DFT-PBEsol predicts that In on the vanadium site in a sheet of hafnium zirconium vanadium sulfide (HfZrVS₆) (1 out of 4) has a net spin magnetization integrated over the cell of 2.007 μ_B and a max. atomic spin moment ms of 0.703 μ_B.
DFT-r2SCAN gives PdPtGe (P63mc) a lattice constant a of 4.090 Å, a unit-cell parameter c of 6.620 Å, a calculated density of 12.96 g/cm3, an average nearest-neighbor distance of 2.506 Å and a minimum nearest-neighbour distance of 2.485 Å.
DFT-HSE06 gives the (010) surface of SrZnGa (Imm2) (11.3 Å film) a theoretical electronic band gap of 0.00 eV.
DFT-r2SCAN predicts that the (010) facet of barium germanide (Ba₃Ge₄) (Immm, No. 71) (film thickness 10.0 Å) has an average nearest-neighbor distance of 2.889 Å, a geometric slab thickness excluding atomic radii of 8.237 Å and a minimum nearest-neighbour distance of 2.395 Å.
PET-OMAD-S (machine-learned potential) gives the (110) facet of intermetallic Ba₃Ca (P4/mmm, No. 123) (film thickness 16.9 Å) a surface formation energy of 0.25 J/m².
HSEsol gives a neutral Ti-on-Zn antisite defect (next to 3 Ti and 8 Zn) in intermetallic TiZn₆ (R-3m, No. 166) (supercell of 28 atoms) an electronic density of states near the Fermi level (within about 0.4 eV) of 0.363 states/eV per atom.
DFT-PBEsol predicts that the (0001) facet of intermetallic Rh₃In₄ (R-3m, No. 166) (film thickness 21.7 Å) has a surface formation energy of 1.12 J/m².
MACE-MPA-0 (machine-learned potential) gives a neutral H interstitial defect in scandium indium sulfide (Sc₃InS) (Pm-3m, No. 221) (40 atoms per supercell, pure elements as reference) an energy of formation of -0.08 eV.
DFT-PBEsol predicts that fluorite-type magnesium fluoride (Fm-3m, No. 225) has an average electron effective mass of 0.49 m0.
DFT-PBEsol predicts that Hg3Zn12S3As2Se10 (Cm) (far pair) (remark: doubtful: the reference from which the result counts may be unsound) has an energy of the pair relative to the two isolated defects of -0.246 eV.
DFT-r2SCAN gives the (100) facet of uranium borocarbide (Cmcm, No. 63) (film thickness 3.6 Å) an electronic density of states near the Fermi level (within about 0.2 eV) of 1.395 states/eV per atom.
PBEsol+DMFT gives iron germanide (Fe₃Ge) (Pm-3m, No. 221) a largest long-lived d-shell local moment in the paramagnetic state of 1.494 μ_B and a largest instantaneous d-shell magnetic moment of 2.174 μ_B.
HSEsol predicts that the (110) facet of intermetallic MgTiTa (P4/nmm, No. 129) (film thickness 4.6 Å) (remark: doubtful: it includes the strain energy of another functional's geometry) has a surface formation energy of 1.87 J/m².
DFT-HSE06 gives strontium ruthenium iridium oxide (SrRuIrO₆) (P312, No. 149) (remark: doubtful) a theoretical widest DOS gap near the Fermi level EF of 1.528 eV, a theoretical HOMO-LUMO energy gap ΔEHL of 1.528 eV and a max. atomic spin moment ms of 1.980 μ_B.
DFT-PBEsol gives a (10-10) thin film of intermetallic ScRuIn (roughly 11 angstroms thick, using the ordered phase's crystallographic axes, outermost indium atoms replaced by silicon) an average nearest-neighbor distance of 2.549 Å, a vertical height h between the lowest and highest atoms of 8.740 Å and a nearest-neighbour distance from a substitution site to the rest of the slab of 2.305 Å.
r²SCAN+rVV10 gives the (100) facet of lanthanum vanadium nickel phosphide (LaVNiP₂) (I-4m2, No. 119) (film thickness 3.8 Å) a theoretical electronic band gap of 0.30 eV.
DFT-HSE06 gives Cd on the Au site in lithium gold carbide (LiAuC₂) (P-6m2, No. 187) (1 out of 12) (remark: doubtful: it includes the strain energy of another functional's geometry) a ΔE_sub of 0.90 eV.
DFT-HSE06 gives Cr substituting for W in TaWMoP3 (R3) (1 in 4) an electronic density of states near the Fermi level (within about 0.4 eV) of 0.379 states/eV per atom.
DFT-r2SCAN predicts that a neutral Sn vacancy defect (8-fold site) in intermetallic SrAu₃Sn₂ (P-1, No. 2) (24 atoms per supercell, pure elements as reference) has an energy of formation of 1.11 eV.
r²SCAN+rVV10 predicts that a neutral Fe vacancy (site 1 of 3) in MnFe4Pt3Ni4 (Pmmm) (48-atom cell, from the pure elements) (remark: doubtful: it includes the strain energy of another functional's geometry) has an energy of formation of 1.65 eV.
BEEF-vdW gives a neutral Ga-on-Sb antisite defect in gallium antimonide (P4₂/mnm, No. 136) (32-atom supercell, Ga-rich conditions) (remark: doubtful) an energy of formation of 0.74 eV.
SCAN+rVV10 gives the (001) facet of palladium tin sulfide (PdSnS) (P2₁3, No. 198) (film thickness 12.2 Å) an electron affinity (EA) of 4.90 eV.
rev-vdW-DF2 gives AsSc₄Te₄ (C2/m, No. 12) an electronic density of states near the Fermi level (within about 0.4 eV) of 0.371 states/eV per atom.
DFT-PBEsol gives magnesium cadmium sulfide (MgCd₂S₃) (Cm, No. 8) a theoretical widest DOS gap near the Fermi level EF of 1.653 eV and a theoretical HOMO-LUMO energy gap ΔEHL of 1.653 eV.